TaB (Cmcm); TASK (remark: not checked against measurements); ballistic conductance per area (across the (111) plane) 0.490 ×10¹⁵ S/m²; ballistic conductance per area (mean over all planes) 0.511 ×10¹⁵ S/m²
HfIrGe (Pnma, No. 62), geometry optimized at the r²SCAN level, axis convention b < a < c; HSE06; ballistic conductance per area (across the (111) plane) 0.376 ×10¹⁵ S/m²
YIrSn (Pnma), r2SCAN structure, axes b < a < c; LAK; ballistic conductance per area (across the (001) plane) 0.280 ×10¹⁵ S/m²; ballistic conductance per area (across the (100) plane) 0.480 ×10¹⁵ S/m²; ballistic conductance per area (across the (010) plane) 0.436 ×10¹⁵ S/m²; ballistic conductance per area (across the (110) plane) 0.473 ×10¹⁵ S/m²; ballistic conductance per area (across the (101) plane) 0.438 ×10¹⁵ S/m²; ballistic conductance per area (across the (011) plane) 0.406 ×10¹⁵ S/m²
Li₅In₄ (P-3m1, No. 164), r2SCAN-optimized geometry; LAK; ballistic conductance per area (across the (0001) plane) 0.317 ×10¹⁵ S/m²; ballistic conductance per area (across the (10-10) plane) 0.303 ×10¹⁵ S/m²; ballistic conductance per area (across the (11-20) plane) 0.305 ×10¹⁵ S/m²; ballistic conductance per area (across the (10-11) plane) 0.300 ×10¹⁵ S/m²
WCoB (Pnma, No. 62), geometry optimized at the r²SCAN level, axis convention b < a < c; r2SCAN; ballistic conductance per area (across the (001) plane) 0.160 ×10¹⁵ S/m²; ballistic conductance per area (across the (100) plane) 0.161 ×10¹⁵ S/m²; ballistic conductance per area (across the (010) plane) 0.239 ×10¹⁵ S/m²; ballistic conductance per area (across the (110) plane) 0.222 ×10¹⁵ S/m²; ballistic conductance per area (across the (101) plane) 0.168 ×10¹⁵ S/m²; ballistic conductance per area (across the (011) plane) 0.234 ×10¹⁵ S/m²
CaCu₂Ge₂ (I4/mmm, No. 139), r2SCAN-optimized geometry; r2SCAN + SOC; ballistic conductance per area (across the (001) plane) 0.688 ×10¹⁵ S/m²; ballistic conductance per area (across the (100) plane) 0.541 ×10¹⁵ S/m²; ballistic conductance per area (across the (110) plane) 0.541 ×10¹⁵ S/m²; ballistic conductance per area (across the (101) plane) 0.572 ×10¹⁵ S/m²; ballistic conductance per area (across the (111) plane) 0.555 ×10¹⁵ S/m²
YNiIn₂ (Cmcm, No. 63), structure optimized with r2SCAN, axes chosen so that b > c > a; HSE06; ballistic conductance per area (across the (001) plane) 0.325 ×10¹⁵ S/m²; ballistic conductance per area (across the (100) plane) 0.459 ×10¹⁵ S/m²; ballistic conductance per area (across the (010) plane) 0.331 ×10¹⁵ S/m²; ballistic conductance per area (across the (110) plane) 0.450 ×10¹⁵ S/m²; ballistic conductance per area (across the (101) plane) 0.431 ×10¹⁵ S/m²; ballistic conductance per area (across the (011) plane) 0.360 ×10¹⁵ S/m²
LaPd2As2 (I4/mmm), r2SCAN structure; r2SCAN + SOC; ballistic conductance per area (across the (001) plane) 0.441 ×10¹⁵ S/m²; ballistic conductance per area (across the (100) plane) 0.350 ×10¹⁵ S/m²; ballistic conductance per area (across the (110) plane) 0.362 ×10¹⁵ S/m²; ballistic conductance per area (across the (101) plane) 0.372 ×10¹⁵ S/m²; ballistic conductance per area (across the (111) plane) 0.373 ×10¹⁵ S/m²